Simulation summary

Compound  Space group  System  Theory  Remark  Calculated E_gap [eV]  experimental value
InAlO3  P63/mmc  at 3 GPa  LDA  -  2.57  -
trigonal MgCdMo2N4  P-3m1  with the lattice vectors of MgZnMo2N4  HSE06  -  1.05  -
cubic TiRh7  Fm-3m  +3% isotropic strain within the (001) plane  HSEsol  -  0.00  -
Mg2AgGaTe4  I-42m  +1.5% uniaxial strain along [001]  HSE06  -  2.15  -
Nb3Si5As  C2  -  HISS  -  0.00  -
trigonal Hf2TiS6  P-3m1  -1% isotropic strain within the (0001) plane  HSE06+D3  -  1.19  -
tetragonal AlTiTa  P4/nmm  -  HSE06  -  0.00  -
tetragonal MgZrN2  I41/amd  -  PBEsol  -  0.50  -
tetragonal K2LiScI2Br4  I4/m  +1.5% isotropic strain within the (110) plane  WC  -  2.82  -
rhombohedral In2Ga3NAs4  R3m  -  r2SCAN+rVV10  -  0.00  -
orthorhombic Sc2Ni2Si  Immm  -2.25% isotropic strain within the (001) plane  PBEsol  -  0.00  -
SrMg2Si2  I4/mmm  on the lattice of BaMg2Si2  HSE06  -  0.00  -
monoclinic ordered Sr0.5Ca0.5I2  P2/m  (100) plane strained biaxially by +2%, remaining dimensions unchanged  HSE06+D3  -  4.75  -
triclinic ordered Mg0.5Cd0.5Se  P1  -  HSE06  -  2.27  -
NbFeIr6  P-6m2  -  PBEsol  not the ground state  0.00  -
ZrTa3Ge4Te4  I4mm  -  HSE06+D3(BJ)  -  0.00  -
tetragonal GaNbO4  I-4  with the lattice vectors of GaVO4  HSE12  -  6.97  -
rhombohedral NaLa2FeO6  R-3  -  r2SCANh  -  2.46  -
monoclinic CSi2  C2/m  -  HLE17  -  0.00  -
Ca2CdTe2S  Immm  -  HSE06  -  1.51  -
monoclinic Cu2Ga2SeS3  C2  -  PBEsol  -  0.66  CuGaS1.5Se0.5 (alloy, I-42d): optical gap 2.14 eV (temperature not clearly stated, probably 77 K, absorption)
Y2OH4  R-3m  -  HSEsol  -  1.56  -
Ba3B2Ti3O12  P-62m  +0.8% biaxial strain in the (0001) plane  HISS  -  4.48  -
YNiSiN  P4/nmm  -  TPSS  -  0.00  -